RbScP<sub>2</sub>O<sub>7</sub> (R3m, no. 160) by HSE06 hybrid DFT => computed bandgap energy 6.5 eV